Computed values

Q: What does GW (G0W0 from r2SCAN) give for cubic SrZrO3 in Pm-3m?
A: The calculated bandgap is 5.5 eV.

Task: estimate the r2SCAN result for Sr2Pd4SnSb3 in P-4m2.
Answer: calculated bandgap 0.0 eV

Task: estimate the r2SCAN result for Ba₃Ir₄Ge₄ in I-43m, No. 217.
Answer: DOS(E_F) (with SOC) 0.56 per eV per atom

Q: What does HSE06 give for MgVF₆ in P-1, No. 2?
A: The calculated minimum direct energy gap is 3.34 eV.

Q: What does r2SCAN give for Y₂FeIr₃P₄ in P-4m2, No. 115?
A: The DOS(E_F) (with SOC) is 0.47 per eV per atom and the cohesive energy per atom with spin-orbit coupling (SOC) is 5.56 eV/atom.

Q: What does r2SCAN give for Ca₃FeN₃ in Cmcm, No. 63?
A: The valence-band separation E_v1 − E_v2 within the VBM spin channel is 0.05 eV.

Q: What does r2SCAN give for V₅RuGa₂ in P-4m2, No. 115?
A: The net magnetization is 0.0 μB per atom.

Q: What does r2SCAN give for Hf₂CuAl₃ in Cm, No. 8?
A: The formation energy from the elements is -0.4 eV/atom.

Task: estimate the r2SCAN+rVV10 result for Tl₃NbS₄ in P-1, No. 2.
Answer: atomic volume 28 Å3/atom

Task: estimate the r2SCAN+rVV10 result for Na3Bi2SbTe6 in C2/m.
Answer: magnitude of e²qQ/h at the Sb site 19.3 MHz and highest pure quadrupole resonance frequency of antimony 5.74 MHz

Task: estimate the r2SCAN+rVV10 result for YAuS₂ in P6₃/mmc, No. 194.
Answer: average Bader volume of Y 14.5 Å^3, average Bader volume of Au 32.9 Å^3 and average Bader volume of S 28.9 Å^3

Task: estimate the r2SCAN result for Na2Ti2Sb2O in I4/mmm.
Answer: mean Bader effective charge Q_B of Na 0.82 e, mean Bader effective charge Q_B of Ti 1.43 e, mean Bader effective charge Q_B of Sb -1.55 e and mean Bader effective charge Q_B of O -1.42 e